DFT results

formula; symmetry; method; ΔH_f [eV/atom]
ZnMgSSe; R3m, rhombohedral; DFT-PBE; -1.1
YPt2CdP; P4/nmm; DFT-PBEsol; -0.6
Hf3Fe2Si3; Cmcm; DFT-PBE; -0.8
PdAgCo2; P2/m, monoclinic; PET-OMat-S (machine-learned potential); 0.3
Ba2TiSnO6; P4/mmm; DFT (LDA); -3.1
Nd2Au2GaBi; P-6m2; PET-OMat-S (machine-learned potential); -0.7
Li3AlAs2Mo2O14; P-1; DFT-PBE; -2.0
Nb6TaN7; R-3m, rhombohedral; PET-MAD-S 1.6 (machine-learned potential); -1.1